{"compound": "Ta2Ru2SiGe", "space_group": "Pm", "method": "AM05", "remark": "doubtful: it includes the strain energy of another functional's geometry", "formation energy [eV per atom]": -0.28}
{"compound": "FeCoNi2", "space_group": "Pmm2", "method": "vdW-DF-C09", "remark": "doubtful: it includes the strain energy of another functional's geometry", "formation energy [eV per atom]": -0.06}
{"compound": "CuCo4Ta", "space_group": "F-43m", "method": "TM", "remark": "doubtful: it includes the strain energy of another functional's geometry", "formation energy [eV per atom]": -0.05}
{"compound": "C20F18", "space_group": "C2", "method": "rVV10", "formation energy [eV per atom]": -0.89}
{"compound": "AlLaBi2O6", "space_group": "P4/mmm", "method": "r2SCAN meta-GGA", "formation energy [eV per atom]": -1.76}
{"compound": "AlGa2As3", "space_group": "Cmc21", "system": "ordered Cmc21 structure with 44% unlike-atom pairs", "method": "MACE-MPA-0 (machine-learned potential)", "formation energy [eV per atom]": -0.40}
{"compound": "In3Au12Fe", "space_group": "P4/mmm", "method": "r2SCAN meta-GGA", "formation energy [eV per atom]": -0.06}
{"compound": "Rb2Hg3Pb2S8", "space_group": "P-1", "method": "r2SCAN meta-GGA", "formation energy [eV per atom]": -0.50}